{"compound": "YFe₂B₂", "space_group": "#139", "method": "PET-OMat-S (machine-learned potential)", "ΔHf [eV/atom]": -0.44}
{"compound": "CsHgMoS₄", "space_group": "#216", "method": "r²SCAN", "ΔHf [eV/atom]": -0.46}
{"compound": "CsNSe", "space_group": "#38", "method": "r²SCAN+D4", "ΔHf [eV/atom]": 0.16}
{"compound": "HfO2", "space_group": "P42/nmc", "expt.": "HfO2 (monoclinic, P21/c): formation enthalpy -1144.7 kJ/mol (298 K)", "method": "PBE", "remark": "doubtful: it includes the strain energy of another functional's geometry", "ΔHf [eV/atom]": -3.57}
{"compound": "Ga₃As₂Sb", "space_group": "#119", "method": "PBEsol", "ΔHf [eV/atom]": -0.22}
{"compound": "SrNbO₂Se", "space_group": "#123", "method": "MACE-MPA-0 (machine-learned potential)", "ΔHf [eV/atom]": -2.16}
{"compound": "ordered SnMoS₃.₅Se₀.₅", "space_group": "#6", "method": "LDA", "remark": "doubtful: it includes the strain energy of another functional's geometry", "ΔHf [eV/atom]": -0.48}
{"compound": "ordered TiSi₀.₅Ge₀.₅", "space_group": "#47", "method": "PBEsol", "ΔHf [eV/atom]": -0.56}